According to optB88-vdW//r2SCAN+rVV10, the reaction Hf(NMe2)4 → C8H23HfN4* + H* (by C-H scission; Hf(NMe2)4 = tetrakis(dimethylamido)hafnium) at a full inhibitor layer of ethanol (bound by EtOH → C2H5O* + ½ H2; 6.7 per nm²) on W(110) (clean surface) (1.48 nm² periodic slab model) (remark: not checked against measurements; an unconfirmed saddle; the inhibitors move aside, over an unknown barrier) has a transition-state energy (relative to the separated reactants) of 1.46 eV, an activation barrier (from the adsorbed state) of 2.38 eV and a shift of the transition-state energy by the inhibitor (inhibited less uninhibited surface, each at its best site) of 4.38 eV.
At the r2SCAN+rVV10//rev-vdW-DF2 level, the elementary step cyclo[CCCCHCHCH]* ⟶ CCHCHCHCC* on the Al-terminated (100) facet of RuAl (remark: not checked against measurements) shows a reaction energy (each species adsorbed separately) of 1.35 eV.
At the ωB97M-V//ωB97X-D3(BJ) level, the NbCl5···CH3CH(CH3)OH reactant complex on the gas-phase protonolysis pathway to Nb(CH3CH(CH3)O)Cl4 + HCl (spin-zero state) (remark: not checked against measurements) shows an enthalpy at 298 K relative to the separated reactants of -90.4 kJ/mol.
According to DFT (r2SCAN), an O atom (neighbours Ga at 1.87 Å (which has 4 O), Zn at 2.04 Å (4 O), In at 2.25 Å (6 O), In at 2.25 Å (5 O); 3.89 Å from the defect) at an O vacancy holding one H (charge -1; as H on metal; the missing O was bonded to 2 In and 2 Zn; nearest metals Zn at 2.1 Å, In at 2.2 Å, In at 2.3 Å, Zn at 2.3 Å and Ga at 3.4 Å) in reduced-density amorphous InGaZnO4 (ρ = 5.24 g cm⁻³) (remark: such values missed their lab check; a learned potential made the glass; it may ionize in a larger cell; metals trap two of the electrons, and in HSE06 such forms are almost never as stable as charge +1) has a quadrupole coupling C_Q of ¹⁷O of -1.51 MHz and a field-gradient asymmetry η of 0.67.
At the ωB97X-D3(BJ) level, gaseous AlH2(SiMe3)⁺ (doublet, cation of: dihydrido(trimethylsilyl)aluminium) shows a zero-point energy of 3.398 eV.
According to LAK on r2SCAN geometries, a Zn atom (bonded to 4 O; 2.20 Å from the defect) at an O vacancy holding one H (charge +1; as H on metal; the missing O was bonded to 2 In and 2 Zn; nearest metals Zn at 2.0 Å, In at 2.2 Å, Zn at 2.2 Å, In at 2.3 Å and Ga at 3.7 Å) in In-Ga-Zn oxide (amorphous, 5:1:6 metal atomic ratio) (remark: such values missed their lab check; a learned potential made the glass) has a quadrupole coupling C_Q of ⁶⁷Zn of 22.7 MHz.
At the PBEsol + defect scattering theory level, off-center F on Ni's site in trigonal Al3Ni2 in P-3m1, trigonal (remark: not checked against measurements) shows a residual resistivity in the dilute limit (averaged over directions) of 23.8 μΩ cm per at.%.
According to HSE06 ΔSCF on r2SCAN geometries, the nearest metal to an H on metal at interstitial H (charge -1) in indium zinc oxide (amorphous, 1 In per 1 Zn) (remark: not checked against measurements; a learned potential made the glass; without the cell's charged background, about 0.2 eV higher per unit of positive charge; some sites include a lasting rearrangement of the glass; most sites probably have a lower form) has a core-level In 3d binding-energy shift (relative to its element's mean in the defect-free film, mean over 6 sites where that is In) of -0.13 eV, a core-level In 3d binding-energy shift (relative to its element's mean in the defect-free film, lowest of 6 sites where that is In) of -0.49 eV and a core-level In 3d binding-energy shift (relative to its element's mean in the defect-free film, highest of 6 sites where that is In) of 0.44 eV.
At the harmonic transition-state theory on rev-vdW-DF2 level, Cl transfer to the surface, SiClOC(CH3)(CHC(CH3)(O))* → SiOC(CH3)(CHC(CH3)(O))* + Cl*, on Si-terminated CoSi2(111) (remark: this method missed its lab check on barriers) shows a log10 of the forward rate constant in s⁻¹ (200 °C) of 2.1, a log10 of the forward rate constant in s⁻¹ (300 °C) of 4.0, a log10 of the forward rate constant in s⁻¹ (400 °C) of 5.3 and a log10 of the backward rate constant in s⁻¹ (300 °C, per site at unit coverages) of 7.0.
According to DLPNO-CCSD(T)/CBS//B3LYP-D4 plus ωB97M-V/SMD solvation, the aqueous cleavage of the Si-P bond of SiH2(OH)-PH2 (a cluster model of phosphorus-doped silicon) by water (3 additional explicit water molecules, pure water, direct pathway without an adduct, not the lowest path found) (remark: this method missed its lab check; rough, as a constrained structure stands in for a saddle) has a Gibbs energy barrier at 25 °C (largest rise from the reactants or any minimum reached first) of 119.9 kJ/mol.
According to r2SCAN-D4//ωB97X-D3(BJ), the ionizing collision of an electron with a free IrH2Cl molecule producing IrH2 + Cl⁺ + 2e (remark: not checked against measurements) has a thermochemical threshold energy at 0 K of 16.57 eV.
At the HSE06 on r2SCAN+rVV10 geometries level, a slab model of the antipolar orthorhombic Pbca ZrO2 (100) surface (free-standing, 6 cation layers) (indexed with a = 10.1 Å, b = 5.3 Å, c = 5.1 Å, coverage of 2 HCl per 27 Å² on each surface) (remark: not checked against measurements; sensitive to the arrangement of H) shows a magnitude of the difference between its faces' vacuum levels of 0.01 eV and a change in ionisation energy from the bare film (from the bulk band edge, mean of both faces) of 1.12 eV.
At the PBEsol ΔSCF on r2SCAN geometries level, Au on In's site in bixbyite In2O3 in Ia-3 (charge +2, on the In site with 6 O at 2.18 Å, atom: In with 6 O at 2.11 to 2.29 Å, 3.4 Å from the defect) (remark: such values missed their lab check, which had only other elements) shows a core-level In 3d binding-energy shift (relative to the same site in the perfect crystal) of 0.69 eV and a core-level In 3d binding-energy shift (relative to the mean over In's sites in the perfect crystal) of 0.71 eV.
According to hybrid DFT (HSE06), In on As's site near the interface of Al2O3 on In-terminated InAs(001) (5.1 Å into the InAs from interface 1, the upper cation-terminated (001) face of InAs against Al2O3, at a site bonded to 4 In) (remark: one site in one model; this method missed its lab check) has an isotropic In-115 hyperfine coupling of the atom with the most spin (charge state -1) of -97.2 MHz.
According to r2SCAN+rVV10, one iron atom on an unsupported 1T-phase HfS2 monolayer with one sulfur vacancy on the upper side (as adsorbed, bottom-side approach) (remark: this method missed its lab check) has a height above the sheet's mid-plane of -1.53 Å.
According to scalar-relativistic MP2, an isolated system of one neutral iron atom and one neutral cobalt atom (lowest electronic state found, head-on collision, vs. center-of-mass energy) (remark: not checked against measurements; less sure, as one determinant describes the pair poorly) has a distance of closest approach (at 1 eV) of 1.653 Å and a distance of closest approach (at 300 eV) of 0.707 Å.
At the transition-state theory on r2SCAN+rVV10 level, the reaction O-H* + HfCp(NMe2)3 → O-Hf(C5H5)(NMe2)2* + HNMe2 (HfCp(NMe2)3 = (cyclopentadienyl)tris(dimethylamido)hafnium) at a full inhibitor layer of iodoethane (bound by EtI → C2H5* + I*; 1.7 per nm²) on amorphous HfO2 surface bearing 6.7 OH groups per nm² (A = 1.19 nm², P = 10 Pa) (remark: not checked against measurements; a spectator ligand has slipped on or left its metal; from a constrained structure, not a true saddle; one patch of a glass that a learned potential made; with estimated vibrations) shows a log10 of the reverse rate constant in s⁻¹ (250 °C) of 7.3.
At the detailed balance with unit sticking on RPBE//rev-vdW-DF2 level, atomic I adsorbed on Si-terminated C54-TiSi2(111) (remark: the same calculation in rev-vdW-DF2 missed its lab check on binding energies) shows a log10 of the desorption rate constant in s⁻¹ (200 °C) of -6.7, a log10 of the desorption rate constant in s⁻¹ (300 °C) of -3.1 and a log10 of the desorption rate constant in s⁻¹ (400 °C) of -0.6.
At the RPBE//rev-vdW-DF2 level, MoO2Cl2 adsorbed on the Mo(110) surface precovered with 5.3 × 10^14 H atoms/cm² (periodic surface cell of 1.12 square nanometres) (remark: the same calculation in rev-vdW-DF2 missed its lab check on clean surfaces; it may split as it lands) shows an adsorption energy (negative if bound) of -2.83 eV and a change in adsorption energy from the clean surface (positive if weaker) of 0.05 eV.
According to DFT (LDA), Lu-substituted wurtzite GaN (16.7% cation-site substitution) ((0001)-oriented film at +1% biaxial strain, single Ga40Lu8N48 special quasirandom structure) (remark: the same calculation in r2SCAN+rVV10 missed its lab check) has an optical permittivity perpendicular to c of 6.05 and an optical permittivity along c of 6.16.
At the PW6B95-D3(BJ)//ωB97X-D3(BJ) level, the reactant-complex minimum on the gas-phase potential energy surface for HfCl4 + B(OH)(OSiH3)2 → Hf(OB(OSiH3)2)Cl3 + HCl (singlet; second reactant: a molecular model of boron's hydroxyl; surface modeled: silica) (remark: not checked against measurements) shows an enthalpy at 298 K relative to the separated reactants of -61.9 kJ/mol.
According to r2SCAN+rVV10, O2 on the fluorinated anatase TiO2(101) surface, terminal F 5.2 nm⁻², bridging F 5.2 nm⁻² (adsorbed without dissociation, 0.86/nm²) has a net Bader charge on the adsorbate of 0.00 e, a vacuum level shift on adsorption of -0.03 eV and a magnitude of the adsorbate's Hirshfeld spin moment of 1.99 μB.
According to RPBE on rescaled PBEsol geometries, a free-standing 0.44 nm diameter [100] nanowire of cubic Pt in Fm-3m, cubic (periodic cell of 4 atoms, current parallel to the wire, at 300 K) (remark: not checked against measurements) has a ballistic conductance of 3.93 G₀, a ballistic conductance per cross-sectional area of 1.91 ×10¹⁵ S/m², a ratio to the bulk's ballistic conductance per area of 0.928, a ratio to the bulk's conductivity (at the same constant relaxation time) of 0.753 and a share of the ballistic conductance in the majority spin channel of 49 %.
At the r2SCAN on HSE06 geometries level, interstitial Ta in Si (charge +2, spin 3/2, about Td symmetry, nucleus: Si with 4 Si at 2.35 to 2.36 Å, 6.1 Å from the atom with the most spin, mean of 24 alike) (remark: sensitive to the k-mesh; the isotropic part lacks core polarization) shows an isotropic ²⁹Si hyperfine coupling a of -2.03 MHz and an axial ²⁹Si hyperfine coupling b (A∥ = a + 2b) of -0.36 MHz.
At the HSE06 on r2SCAN+rVV10 geometries level, sphalerite-type Al0.67Sc0.33N with Y occupying 16.7% of the cation sublattice (zero stress, one Al24Sc16Y8N48 special quasirandom structure (SQS)) (remark: this method missed its lab check) shows a theoretical band gap (counting any defect levels) of 3.53 eV.
According to PBEsol on r2SCAN geometries, Zr-site Rh in amorphous Ni50Zr50 (site-averaged) (remark: the same calculation in r2SCAN missed its lab check; a learned potential made the glass; only 1 site gave a value; sites were chosen for an easy hop of the host's atom) has an activation energy of the vacancy hop relative to Zr's own (barrier difference less binding) of 0.80 eV.
At the DFT (r2SCAN) level, Pt diffusion by exchange with a vacancy in tetragonal WSi2 in I4/mmm, tetragonal (replacing tungsten, with a tungsten-site vacancy as its partner) (remark: not checked against measurements; an upper bound; activation energies built on it missed their lab check) shows a migration barrier (within the (001) plane) of 6.76 eV, a upper bound on the migration barrier (in all three dimensions) of 7.68 eV and a top of the highest hop in which the guest moves (above the lowest guest-vacancy pair) of 3.05 eV.
According to r2SCAN+rVV10, polar orthorhombic (Pca21) ZrO2 with Sr on 3.12% of the cation sites and compensating vacancies on 1.56% of the O sites ((001) film at -3% biaxial strain, one quasi-random Zr31SrO63 cell, uniform polarization reversal with oxygen crossing the cation planes, through Pbcm) has a mean travel of the anions relative to the cations of 0.664 Å and an effective charge of an anion over its travel of -1.93 e.
According to r2SCAN-D4/SMD//B3LYP-D4, the aqueous cleavage of the Si-O bond of SiF2-O in the ring SiF2O(SiH2O)2 (a cluster model of strained SiO2) by water (helped by H3PO4) (associative attack at 1 molar etchant, with 3 more water molecules included explicitly) (remark: this method missed its lab check) has a Gibbs energy barrier at 25 °C (largest rise from the reactants or any minimum reached first) of 47.1 kJ/mol and a log10 of the Eyring rate per bond in s⁻¹ (25 °C, 1 mol/L of etchant) of 4.5.
According to optB88-vdW//r2SCAN+rVV10, the reaction InMe3 → InMe2* + Me* (InMe3 = trimethylindium) on amorphous Al2O3 surface bearing 7.2 OH groups per nm² (1.11 nm² periodic slab model) (remark: not checked against measurements; one patch of a glass that a learned potential made; the slab has a lower form) has a reaction energy (from the separated reactants to the adsorbed products, with the surface annealed) of -1.44 eV.
At the DD-PBE0 on HSE06 geometries level, Al on Si's site next to As on Si's site in α-quartz SiO2 in P3221 (charge +1, spin 1/2, about C1 symmetry, nucleus: Al with 4 O at 1.68 to 1.81 Å, part of the defect, 1.81 Å from the atom with the most spin) (remark: HSE06, which gave the structure, may spread the hole too far) shows a net spin on the atom (in its Voronoi cell) of -0.010 electrons.
According to harmonic transition-state theory on r2SCAN+rVV10//rev-vdW-DF2, the decomposition of CH3C(O)CHC(CH2)O* into CH2C(O)CHC(CH2)O* and H* over Ni/Si-terminated NiSi(010) (lattice constants ordered b < a < c) (remark: the same calculation in rev-vdW-DF2 missed its lab check on barriers) has a log10 of the forward rate constant in s⁻¹ (200 °C) of 4.3, a log10 of the forward rate constant in s⁻¹ (300 °C) of 5.7, a log10 of the forward rate constant in s⁻¹ (400 °C) of 6.8 and a log10 of the backward rate constant in s⁻¹ (300 °C, per site at unit coverages) of 4.8.